Relaxed structures from a DFT study of these cases:
- N on O's site with added H near the interface of amorphous Al2O3 on amorphous InGaZnO4
- N on O's site near the interface of amorphous Al2O3 on amorphous InGaZnO4

They can include metastable forms and reference structures, such as a clean host or a free molecule. Learned potentials proposed many of the starting structures, and made any amorphous part.

A periodic cell (Al52Ga20HIn20NO157Zn20, charge +4, net moment 2 μB), relaxed in HSE06:
271
Lattice="11 0 0 0 11 0 0 0 25.6374" pbc="T T T"
Ga 8.292 3.664 0.212
O 0.251 9.857 0.238
O 7.533 9.438 0.293
In 2.533 3.848 0.438
Zn 3.502 0.532 0.64
Zn 6.835 0.196 0.694
O 5.687 7.17 0.706
O 8.952 5.271 0.94
Ga 5.746 5.266 0.956
In 10.922 6.092 1.024
In 9.388 9.063 1.043
In 3.554 7.497 1.056
O 1.39 7.658 1.144
O 5.852 3.157 1.194
O 3.866 5.254 1.42
O 8.954 2.618 1.598
Zn 10.878 2.786 1.557
O 3.344 9.818 1.601
O 0.323 0.876 1.692
O 3.044 2.191 1.655
Zn 1.457 9.617 1.816
O 0.68 4.421 2.174
O 5.88 0.284 2.483
O 9.659 7.476 2.454
Ga 5.876 2.12 2.656
Zn 8.448 5.771 2.734
O 8.804 10.394 2.718
O 6.382 5.45 2.796
Ga 10.391 0.203 3.12
O 4.188 7.656 3.067
Zn 4.397 4.677 3.224
Ga 2.862 2.026 3.45
In 4.307 9.905 3.443
Zn 8.853 2.776 3.484
O 0.481 9.65 3.555
O 4.625 2.809 3.905
O 0.959 6.567 3.856
Ga 10.694 7.93 3.916
O 7.132 2.113 4.045
Ga 0.524 4.735 3.998
In 6.065 7.226 3.954
O 9.485 4.567 4.087
O 2.952 0.373 4.183
O 10.127 1.52 4.33
O 1.702 3.126 4.333
Zn 2.692 7.198 4.285
In 7.448 10.869 4.41
O 5.982 9.268 4.566
O 3.443 5.345 4.805
O 7.915 6.871 4.849
Zn 1.69 10.158 5.099
O 3.121 8.84 5.215
H 4.151 5.91 5.306
Ga 5.821 2.382 5.564
Zn 0.055 2.457 5.693
O 10.477 7.935 5.705
In 8.372 5.046 5.781
O 5.178 6.716 5.835
O 0.532 4.641 5.936
O 8.813 10.171 5.857
O 6.379 0.708 6.08
In 2.575 3.885 6.171
O 6.708 3.916 6.296
In 8.558 8.193 6.5
In 4.739 8.638 6.549
O 4.184 2.451 6.575
Zn 0.123 6.369 6.675
O 0.97 10.469 6.864
Zn 5.429 5.247 7.015
O 1.452 2.288 7.067
O 9.671 2.238 7.198
Zn 2.769 0.796 7.324
In 9.912 0.062 7.389
O 9.165 6.127 7.362
O 6.76 8.744 7.535
O 1.567 7.217 7.619
O 4.15 10.391 7.653
O 3.709 4.704 7.821
Ga 0.988 8.908 7.931
In 6.287 10.904 8.021
Ga 4.339 2.887 8.425
O 10.165 8.944 8.438
In 8.088 2.478 8.585
O 4.331 7.822 8.637
O 8.269 0.254 8.738
O 6.037 2.003 8.688
In 0.286 2.846 8.74
N 6.411 5.609 8.717
Zn 2.892 6.382 8.737
O 3.113 1.653 9.19
O 7.124 4.777 9.259
Zn 9.316 5.631 9.278
O 1.982 9.596 9.345
O 10.866 0.864 9.391
Ga 3.807 9.486 9.411
O 9.535 3.723 9.541
In 6.312 7.877 9.468
O 1.578 3.953 9.908
O 5.593 9.919 9.91
Zn 1.624 0.306 10.046
Ga 9.853 8.146 10.098
O 4.575 3.522 10.24
O 8.165 7.292 10.162
O 10.736 6.564 10.304
In 9.29 0.331 10.705
Zn 5.95 2.111 10.721
O 2.91 6.366 10.697
O 7.901 1.927 10.754
Ga 2.769 2.828 10.82
Ga 4.244 5.117 11.094
O 5.524 6.406 11.261
O 9.783 9.457 11.385
In 1.101 5.434 11.489
O 1.977 1.373 11.562
O 3.471 9.37 11.592
In 9.129 3.217 11.766
Zn 7.617 6.591 12.001
Ga 4.349 7.701 12.012
Zn 5.29 10.383 12.012
O 3.121 4.149 12.244
O 5.28 1.244 12.254
O 10.928 3.851 12.27
O 7.986 4.782 12.42
O 5.945 8.608 12.366
O 10.055 1.14 12.565
Ga 0.881 1.286 13.004
Ga 9.863 8.95 13.198
Ga 2.36 9.184 13.227
O 8.348 7.854 13.342
O 0.617 8.306 13.319
O 3.299 7.451 13.442
O 0.877 5.646 13.61
Ga 6.025 1.942 13.766
O 7.856 2.318 13.829
O 5.807 3.793 13.837
O 1.546 10.787 13.823
Zn 3.932 4.236 13.98
Ga 6.784 8.654 14.02
Al 0.098 4.128 14.085
Al 7.665 4.191 14.066
O 1.009 2.593 14.231
O 6.532 10.447 14.227
Al 0.727 7.057 14.589
O 9.577 10.011 14.655
In 9.226 1.067 14.831
O 9.434 4.101 14.803
O 3.171 9.331 15.012
O 7.362 5.662 15.055
O 4.1 5.781 15.331
Al 3.668 7.61 15.31
O 5.724 7.717 15.323
O 5.381 1.537 15.476
O 10.247 7.311 15.509
Al 1.99 10.502 15.594
O 3.135 3.5 15.696
O 1.994 6.902 15.749
Al 6.254 0.034 15.845
Al 5.773 5.847 15.897
Al 8.697 6.525 15.922
Al 1.33 2.561 16.024
O 0.72 4.34 15.988
Al 2.417 5.17 16.097
O 2.237 1.083 16.249
Al 9.878 9.022 16.167
O 10.482 2.002 16.295
O 8.201 8.256 16.323
O 0.549 9.702 16.328
O 7.903 0.383 16.363
Al 4.62 2.837 16.466
Al 9.752 3.664 16.634
O 5.728 4.199 16.748
O 5.569 9.805 16.872
Al 6.555 8.268 17.003
O 8.055 2.934 17.228
O 8.926 5.258 17.169
O 3.936 7.733 17.295
O 6.602 6.441 17.445
Al 7.263 4.474 17.608
O 2.761 10.252 17.652
O 2.513 5.266 17.847
Al 7.916 1.302 17.858
Al 4.194 9.364 17.865
O 4.246 2.042 17.953
O 1.509 2.639 18.002
Al 1.028 9.649 18.037
Al 2.619 1.113 18.119
Al 2.728 6.938 18.345
O 10.158 9.155 18.411
O 10.321 3.576 18.451
Al 1.157 4.362 18.647
O 1.374 8.026 18.577
O 6.473 0.652 18.654
Al 10.906 1.874 18.721
O 0.88 0.259 18.805
O 9.356 0.919 18.784
O 6.788 8.557 18.76
O 0.128 5.802 18.878
Al 9.461 5.111 19.209
Al 7.224 6.839 19.198
O 7.476 4.81 19.335
Al 10.703 7.493 19.264
O 8.963 6.895 19.357
Al 5.088 1.586 19.48
O 4.562 9.397 19.639
Al 9.486 10.347 19.597
Al 6.386 10.037 19.8
O 3.332 0.931 19.875
O 3.474 6.774 19.938
O 1.909 4.267 20.328
O 5.968 6.446 20.402
O 0.483 1.946 20.454
O 5.958 2.87 20.455
O 8.009 10.25 20.49
Al 0.994 0.21 20.701
Al 4.852 7.817 20.74
Al 6.159 4.674 20.792
O 2.099 9.783 20.848
O 5.569 0.414 20.886
O 9.784 4.721 20.921
Al 3.767 10.526 20.935
O 0.117 7.51 20.99
O 10.472 10.347 21.018
Al 2.964 5.512 21.059
Al 1.337 3.032 21.472
O 6.197 8.861 21.465
O 4.381 4.621 21.683
Al 6.581 1.719 21.785
Al 0.056 5.804 21.792
Al 1.678 8.183 21.754
O 3.622 8.223 22.018
O 1.818 6.296 22.142
Al 7.621 9.654 22.108
O 8.249 2.343 22.2
O 7.202 4.858 22.296
Al 8.887 4.178 22.363
O 0.985 0.469 22.513
O 2.695 2.459 22.516
O 0.442 3.984 22.613
Al 10.616 10.215 22.819
O 3.875 10.939 22.753
Al 4.144 3.377 22.921
O 7.047 0.136 23.031
O 9.067 9.062 22.953
O 5.59 2.373 23.134
O 9.791 5.929 23.078
Al 2.457 0.838 23.286
O 0.782 8.86 23.264
Al 4.148 7.926 23.641
Al 6.596 5.758 23.688
O 5.056 6.474 23.725
Al 9.279 7.452 23.731
Al 5.37 10.843 23.71
Al 8.615 1.601 23.789
O 9.97 0.478 24.149
O 9.308 3.492 24.161
O 7.594 7.15 24.216
Al 0.085 3.877 24.288
O 5.362 9.142 24.261
O 4.065 3.468 24.702
O 2.828 8.032 24.784
O 2.115 0.495 24.943
Al 5.705 2.602 25.021
Al 1.035 8.381 24.989
O 7.479 1.923 25.142
O 6.665 4.565 25.062
O 5.184 0.779 25.243
O 1.036 5.061 25.19
O 10.275 7.641 25.199
Al 6.533 8.19 25.189
O 0.564 2.524 25.32
Al 0.397 0.684 25.448

A periodic cell (Al52Ga20HIn20NO157Zn20, charge +3, net moment 1 μB), relaxed in HSE06:
271
Lattice="11 0 0 0 11 0 0 0 25.6374" pbc="T T T"
Ga 8.289 3.662 0.213
O 0.252 9.858 0.238
O 7.531 9.43 0.29
In 2.526 3.836 0.449
Zn 3.515 0.516 0.647
Zn 6.826 0.187 0.688
O 5.681 7.15 0.697
O 8.966 5.268 0.919
Ga 5.736 5.237 0.972
In 10.93 6.092 1.03
In 9.387 9.065 1.048
In 3.548 7.483 1.058
O 1.387 7.657 1.135
O 5.846 3.145 1.184
O 3.86 5.239 1.431
O 3.039 2.173 1.65
O 8.94 2.625 1.605
Zn 10.86 2.782 1.569
O 3.334 9.79 1.58
O 0.306 0.875 1.696
Zn 1.45 9.611 1.824
O 0.683 4.41 2.161
O 5.814 0.27 2.426
O 9.648 7.472 2.445
Ga 5.841 2.097 2.643
Zn 8.459 5.742 2.723
O 8.794 10.392 2.717
O 6.406 5.436 2.78
Ga 10.38 0.203 3.135
O 4.196 7.642 3.06
Zn 4.33 4.683 3.268
Ga 2.844 2.005 3.447
In 4.297 9.884 3.424
Zn 8.821 2.773 3.499
O 0.47 9.649 3.547
O 0.95 6.563 3.803
O 4.607 2.788 3.894
In 6.092 7.221 3.901
Ga 10.691 7.921 3.908
O 7.112 2.046 4.014
Ga 0.527 4.731 3.988
O 9.464 4.566 4.081
O 2.936 0.343 4.157
O 10.104 1.522 4.337
O 1.669 3.092 4.314
Zn 2.697 7.137 4.308
In 7.461 10.856 4.439
O 5.984 9.254 4.537
O 3.419 5.349 4.813
O 7.907 6.889 4.857
Zn 1.686 10.132 5.105
O 3.125 8.814 5.193
H 4.344 6.109 5.414
Ga 5.801 2.346 5.555
Zn 0.023 2.486 5.705
O 10.5 7.938 5.692
In 8.349 5.06 5.793
O 5.174 6.661 5.8
O 0.518 4.639 5.907
O 8.842 10.181 5.865
O 6.358 0.674 6.077
In 2.583 3.898 6.13
O 6.705 3.874 6.216
In 8.593 8.202 6.52
In 4.762 8.655 6.505
O 4.168 2.428 6.563
Zn 0.111 6.353 6.684
O 0.966 10.475 6.858
O 1.443 2.304 7.054
Zn 5.45 5.171 7.08
O 9.644 2.281 7.213
Zn 2.758 0.808 7.308
O 9.187 6.147 7.346
In 9.899 0.109 7.412
O 6.752 8.753 7.478
O 1.543 7.212 7.615
O 4.147 10.4 7.613
O 3.665 4.671 7.814
Ga 0.97 8.907 7.92
In 6.3 10.904 8.046
Ga 4.316 2.879 8.421
O 10.15 8.95 8.426
O 4.296 7.792 8.521
In 8.034 2.639 8.588
N 6.463 5.653 8.619
O 8.261 0.299 8.749
O 6.004 1.99 8.689
In 0.306 2.844 8.745
Zn 2.877 6.353 8.709
O 7.333 4.799 9.117
O 3.09 1.648 9.19
Zn 9.226 5.639 9.315
Ga 3.811 9.445 9.306
O 1.991 9.579 9.329
O 10.888 0.853 9.383
In 6.315 7.704 9.352
O 9.613 3.72 9.589
O 1.595 3.955 9.922
O 5.564 9.834 9.875
Zn 1.647 0.288 10.052
Ga 9.859 8.16 10.102
O 4.569 3.523 10.241
O 8.176 7.365 10.22
O 10.723 6.563 10.304
In 9.279 0.37 10.686
Zn 5.951 2.141 10.725
O 2.915 6.372 10.679
O 7.892 1.975 10.755
Ga 2.772 2.828 10.832
Ga 4.244 5.122 11.091
O 5.514 6.405 11.313
O 9.824 9.498 11.371
In 1.096 5.44 11.473
O 1.983 1.367 11.572
O 3.431 9.372 11.621
In 9.145 3.268 11.73
Zn 5.242 10.379 11.901
Zn 7.598 6.61 11.996
Ga 4.337 7.714 12.022
O 5.296 1.226 12.245
O 10.945 3.851 12.284
O 3.127 4.153 12.251
O 7.995 4.802 12.443
O 5.903 8.646 12.406
O 10.048 1.155 12.563
Ga 0.871 1.291 13.002
Ga 9.859 8.961 13.166
Ga 2.355 9.197 13.231
O 8.337 7.878 13.348
O 0.613 8.312 13.319
O 3.287 7.451 13.459
O 0.896 5.641 13.614
Ga 6.038 1.899 13.771
O 5.81 3.761 13.848
O 1.529 10.794 13.84
O 7.857 2.315 13.863
Zn 3.947 4.233 13.976
Ga 6.775 8.692 14.018
Al 0.104 4.13 14.086
Al 7.662 4.179 14.07
O 1.003 2.588 14.244
O 6.584 10.483 14.268
Al 0.742 7.058 14.576
O 9.588 10.018 14.634
In 9.231 1.067 14.83
O 9.443 4.113 14.816
O 3.157 9.334 15.03
O 7.361 5.649 15.072
O 4.104 5.783 15.337
Al 3.663 7.612 15.308
O 5.735 7.726 15.336
O 5.393 1.536 15.5
O 10.254 7.304 15.491
Al 1.973 10.503 15.601
O 3.138 3.499 15.701
O 1.992 6.902 15.759
Al 6.28 0.047 15.883
Al 5.774 5.857 15.906
Al 8.708 6.516 15.911
Al 1.331 2.562 16.031
O 0.725 4.34 16.003
Al 2.421 5.169 16.098
Al 9.879 9.016 16.115
O 2.232 1.08 16.264
O 10.484 2.003 16.314
O 8.222 8.25 16.34
O 0.531 9.704 16.349
O 7.935 0.379 16.396
Al 4.627 2.841 16.47
Al 9.76 3.671 16.638
O 5.726 4.207 16.765
O 5.577 9.809 16.888
Al 6.568 8.271 17.006
O 8.06 2.943 17.239
O 8.935 5.267 17.18
O 3.939 7.734 17.299
O 6.605 6.446 17.457
Al 7.267 4.485 17.609
O 2.755 10.251 17.67
Al 7.931 1.314 17.875
O 2.518 5.267 17.85
Al 4.192 9.364 17.863
O 4.245 2.045 17.959
O 1.514 2.643 18.014
Al 2.618 1.113 18.127
Al 1.017 9.648 18.059
Al 2.73 6.939 18.344
O 10.327 3.583 18.459
O 10.178 9.159 18.479
Al 1.159 4.367 18.648
O 1.38 8.024 18.588
O 6.479 0.661 18.658
Al 10.912 1.881 18.727
O 0.881 0.267 18.819
O 9.36 0.934 18.816
O 6.797 8.561 18.767
O 0.133 5.809 18.894
Al 9.465 5.116 19.214
Al 7.229 6.843 19.204
O 7.479 4.811 19.341
Al 10.703 7.502 19.282
O 8.965 6.894 19.375
Al 5.089 1.589 19.482
O 4.564 9.398 19.641
Al 9.489 10.359 19.623
Al 6.388 10.04 19.802
O 3.333 0.935 19.883
O 3.48 6.775 19.938
O 1.912 4.271 20.331
O 5.972 6.448 20.407
O 0.486 1.954 20.465
O 5.962 2.87 20.458
O 8.006 10.256 20.501
Al 0.993 0.219 20.714
Al 4.854 7.818 20.741
Al 6.163 4.675 20.792
O 5.568 0.415 20.886
O 9.788 4.718 20.927
O 2.094 9.787 20.854
Al 3.765 10.526 20.935
O 0.116 7.513 21.008
O 10.468 10.367 21.046
Al 2.968 5.516 21.058
Al 1.344 3.038 21.477
O 6.197 8.86 21.47
O 4.383 4.621 21.678
Al 6.581 1.716 21.789
Al 0.06 5.803 21.799
Al 1.679 8.187 21.762
O 3.622 8.226 22.019
O 1.824 6.298 22.144
Al 7.62 9.653 22.115
O 8.251 2.339 22.2
O 7.205 4.856 22.298
Al 8.888 4.176 22.365
O 0.992 0.476 22.526
O 2.702 2.462 22.519
O 0.451 3.989 22.62
Al 10.619 10.222 22.836
O 3.875 10.937 22.753
Al 4.147 3.386 22.924
O 7.039 0.131 23.03
O 9.066 9.061 22.962
O 5.594 2.386 23.132
O 9.792 5.926 23.083
Al 2.464 0.844 23.296
O 0.787 8.866 23.271
Al 4.147 7.913 23.64
Al 6.595 5.75 23.692
O 5.053 6.462 23.708
Al 9.277 7.449 23.737
Al 5.368 10.827 23.708
Al 8.625 1.612 23.793
O 9.972 0.481 24.156
O 9.311 3.486 24.156
O 7.591 7.145 24.215
Al 0.087 3.881 24.295
O 5.359 9.129 24.263
O 4.062 3.469 24.703
O 2.826 8.015 24.779
O 2.119 0.5 24.951
Al 5.704 2.597 25.016
Al 1.036 8.378 24.993
O 7.48 1.919 25.138
O 6.665 4.559 25.064
O 5.18 0.776 25.225
O 1.042 5.062 25.189
O 10.275 7.643 25.199
Al 6.531 8.179 25.195
O 0.559 2.525 25.326
Al 0.401 0.686 25.46

A periodic cell (Al52Ga20HIn20NO157Zn20, charge +3, net moment 1 μB), relaxed in HSE06:
271
Lattice="11 0 0 0 11 0 0 0 25.6374" pbc="T T T"
Ga 8.307 3.648 0.225
O 0.249 9.884 0.25
O 7.544 9.443 0.278
In 2.528 3.848 0.448
Zn 6.834 0.199 0.648
Zn 3.539 0.51 0.631
O 5.696 7.171 0.692
O 9.017 5.249 0.914
Ga 5.736 5.258 0.946
In 3.557 7.501 1.035
In 10.96 6.11 1.069
O 1.396 7.682 1.117
In 9.388 9.064 1.059
O 5.877 3.155 1.184
O 3.87 5.263 1.403
O 3.098 2.175 1.634
O 8.978 2.622 1.619
Zn 10.893 2.824 1.642
O 3.332 9.782 1.555
O 0.336 0.902 1.728
Zn 1.45 9.629 1.833
O 0.837 4.427 2.171
O 5.762 0.271 2.339
O 9.612 7.462 2.458
Ga 5.838 2.08 2.625
Zn 8.471 5.648 2.715
O 8.804 10.382 2.732
O 6.368 5.445 2.779
O 4.229 7.672 3.041
Ga 10.382 0.222 3.142
Zn 4.389 4.68 3.243
Ga 2.898 1.958 3.42
In 4.347 9.898 3.375
Zn 8.783 2.759 3.523
O 0.468 9.664 3.557
O 0.996 6.679 3.702
O 4.63 2.791 3.901
In 6.114 7.237 3.887
Ga 10.665 7.938 3.905
O 7.086 1.958 4.011
Ga 1.149 4.822 3.955
O 2.983 0.305 4.135
O 9.218 4.532 4.118
Zn 2.715 7.251 4.249
O 1.705 2.962 4.323
O 10.053 1.494 4.379
O 5.996 9.264 4.537
In 7.513 10.837 4.488
O 3.106 5.26 4.589
O 7.8 6.936 5.017
Zn 1.704 10.144 5.094
O 3.147 8.832 5.221
H 4.211 6.162 5.413
Ga 5.798 2.299 5.556
Zn 10.967 2.611 5.647
O 5.042 6.585 5.742
O 10.495 7.904 5.686
O 0.586 4.643 5.782
In 8.272 5.063 5.829
O 8.872 10.158 5.904
O 6.38 0.647 6.114
In 2.598 3.792 6.159
O 6.645 3.832 6.246
In 4.78 8.667 6.5
O 4.157 2.36 6.575
Zn 0.106 6.3 6.629
In 8.621 8.192 6.595
O 0.976 10.456 6.857
O 1.385 2.284 7.054
Zn 5.422 5.15 7.077
O 9.626 2.314 7.214
Zn 2.702 0.769 7.333
In 9.92 0.151 7.396
O 9.217 6.101 7.364
O 6.733 8.741 7.495
O 1.515 7.177 7.602
O 4.14 10.394 7.629
O 3.652 4.638 7.795
Ga 0.951 8.875 7.903
In 6.299 10.885 8.076
Ga 4.316 2.834 8.429
O 10.13 8.92 8.417
O 4.282 7.768 8.495
In 8.018 2.634 8.59
N 6.465 5.661 8.588
O 8.269 0.297 8.746
O 5.995 1.965 8.716
Zn 2.851 6.339 8.696
In 0.285 2.838 8.755
O 7.315 4.795 9.1
O 3.067 1.634 9.193
Zn 9.226 5.62 9.322
Ga 3.793 9.42 9.289
O 1.971 9.55 9.322
O 10.887 0.839 9.377
In 6.292 7.687 9.369
O 9.593 3.703 9.613
O 1.582 3.948 9.922
O 5.542 9.803 9.887
Zn 1.637 0.257 10.064
Ga 9.848 8.147 10.103
O 4.555 3.518 10.235
O 8.163 7.357 10.223
O 10.707 6.552 10.322
In 9.272 0.362 10.68
Zn 5.943 2.146 10.746
O 2.893 6.359 10.662
O 7.879 1.961 10.766
Ga 2.757 2.819 10.831
Ga 4.225 5.122 11.08
O 5.497 6.41 11.297
O 9.823 9.492 11.366
In 1.085 5.432 11.475
O 1.971 1.356 11.571
O 3.415 9.367 11.628
In 9.134 3.248 11.748
Zn 5.222 10.376 11.9
Zn 7.61 6.605 12.001
Ga 4.334 7.717 12.033
O 3.122 4.147 12.249
O 5.281 1.222 12.256
O 10.937 3.843 12.29
O 7.985 4.795 12.445
O 5.895 8.649 12.416
O 10.044 1.148 12.56
Ga 0.865 1.286 13.006
Ga 9.857 8.961 13.163
Ga 2.346 9.194 13.238
O 8.333 7.882 13.349
O 0.608 8.309 13.321
O 3.28 7.443 13.462
O 0.891 5.637 13.614
Ga 6.037 1.889 13.779
O 1.522 10.792 13.848
O 7.856 2.311 13.862
O 5.807 3.752 13.855
Zn 3.945 4.23 13.976
Ga 6.773 8.697 14.023
Al 0.1 4.126 14.089
Al 7.656 4.177 14.075
O 1.001 2.585 14.246
O 6.586 10.489 14.276
Al 0.738 7.053 14.578
O 9.586 10.019 14.63
In 9.229 1.067 14.836
O 9.438 4.109 14.818
O 3.152 9.33 15.032
O 7.358 5.651 15.072
O 4.103 5.782 15.338
Al 3.66 7.61 15.311
O 5.734 7.728 15.339
O 5.395 1.537 15.51
O 10.25 7.303 15.49
Al 1.972 10.502 15.609
O 3.137 3.499 15.702
O 1.988 6.899 15.76
Al 6.283 0.049 15.894
Al 5.772 5.858 15.91
Al 8.704 6.518 15.914
Al 1.329 2.562 16.034
O 0.722 4.339 16.002
Al 2.42 5.168 16.099
Al 9.878 9.016 16.109
O 2.231 1.081 16.266
O 10.483 2.004 16.317
O 8.22 8.254 16.34
O 7.94 0.377 16.404
O 0.525 9.706 16.354
Al 4.626 2.844 16.474
Al 9.76 3.672 16.64
O 5.726 4.21 16.769
O 5.575 9.809 16.891
Al 6.566 8.273 17.009
O 8.06 2.945 17.24
O 8.935 5.269 17.18
O 3.937 7.734 17.297
O 6.608 6.448 17.458
Al 7.269 4.486 17.613
O 2.751 10.252 17.668
Al 7.933 1.317 17.88
O 2.518 5.267 17.851
Al 4.188 9.365 17.863
O 4.243 2.049 17.962
O 1.514 2.647 18.014
Al 2.616 1.116 18.129
Al 1.013 9.651 18.065
Al 2.728 6.94 18.344
O 10.327 3.588 18.461
O 10.182 9.164 18.493
O 1.381 8.026 18.589
O 6.477 0.664 18.656
Al 10.913 1.887 18.733
Al 1.16 4.371 18.654
O 0.882 0.273 18.821
O 9.361 0.941 18.821
O 6.797 8.564 18.768
O 0.135 5.813 18.894
Al 9.469 5.12 19.218
Al 7.233 6.846 19.206
O 7.484 4.814 19.343
Al 10.706 7.505 19.287
O 8.968 6.898 19.377
Al 5.088 1.592 19.485
O 4.564 9.402 19.639
Al 9.494 10.367 19.63
Al 6.388 10.044 19.802
O 3.33 0.936 19.883
O 3.485 6.777 19.935
O 1.912 4.278 20.337
O 5.976 6.452 20.405
O 0.49 1.964 20.467
O 5.967 2.874 20.454
O 8.008 10.262 20.499
Al 0.997 0.228 20.717
Al 4.859 7.823 20.736
Al 6.167 4.678 20.792
O 5.568 0.419 20.886
O 9.8 4.724 20.931
O 2.091 9.789 20.852
Al 3.762 10.526 20.934
O 0.118 7.517 21.013
Al 2.972 5.523 21.058
O 10.468 10.384 21.055
Al 1.345 3.046 21.487
O 6.202 8.866 21.467
O 4.389 4.63 21.675
Al 6.589 1.722 21.788
Al 0.067 5.81 21.807
Al 1.679 8.195 21.766
O 3.628 8.236 22.011
O 1.832 6.308 22.146
Al 7.626 9.659 22.113
O 8.26 2.348 22.196
O 7.213 4.864 22.294
Al 8.895 4.184 22.366
O 1.001 0.489 22.524
O 2.71 2.475 22.522
O 0.457 3.998 22.634
O 3.871 10.943 22.748
Al 10.625 10.241 22.845
Al 4.155 3.399 22.925
O 7.04 0.14 23.019
O 9.071 9.075 22.967
O 5.607 2.408 23.126
O 9.798 5.937 23.087
Al 2.469 0.858 23.299
O 0.787 8.88 23.273
Al 4.155 7.92 23.631
Al 6.608 5.76 23.689
O 5.063 6.469 23.707
Al 9.289 7.462 23.743
Al 5.37 10.833 23.689
Al 8.647 1.637 23.792
O 9.987 0.505 24.161
O 9.317 3.49 24.154
O 7.6 7.156 24.21
Al 0.088 3.905 24.312
O 5.367 9.138 24.253
O 4.074 3.486 24.704
O 2.83 8.029 24.761
O 2.118 0.529 24.956
Al 5.712 2.609 25.011
Al 1.037 8.397 24.997
O 7.494 1.926 25.137
O 6.686 4.572 25.063
O 5.186 0.791 25.194
O 1.04 5.093 25.194
O 10.278 7.658 25.21
Al 6.543 8.195 25.184
O 0.56 2.56 25.365
Al 0.407 0.717 25.485
